{"formula": "freestanding ZrO2 membrane with (001) faces and 6 cation layers, derived from the antipolar orthorhombic Pbca polymorph", "case": "indexed on a 10.1 × 5.3 × 5.1 Å cell, bare, doped with 2 N for O and 1 O vacancy per 53 Å² cell, dopants in the second cation layer", "xc": "LDA on r2SCAN+rVV10 geometries", "remark": "the same calculation in r2SCAN+rVV10 missed its lab check; includes a lasting rearrangement of the host; includes a move of the O vacancy to the surface; the doped film is only metastable with the dopants in the middle; includes a rearrangement of a face with the dopants in the middle", "dopant segregation energy ΔE_seg from the middle of the film (negative when favoured) [eV per N]": -0.481}
{"formula": "unsupported 6-cation-layer (010) slab cleaved from ferroelectric o-Hf0.5Zr0.5O2 (Pca21)", "case": "polar axis c, Hf and Zr in alternate planes, 2×1 cell, bare, doped with 2 N for O and 1 O vacancy per 53 Å² cell, dopants in the second cation layer", "xc": "PBEsol on r2SCAN+rVV10 geometries", "remark": "the same calculation in r2SCAN+rVV10 missed its lab check; the doped film is only metastable with the dopants in the middle; includes a rearrangement of a face with the dopants in the middle", "dopant segregation energy ΔE_seg from the middle of the film (negative when favoured) [eV per N]": -0.109}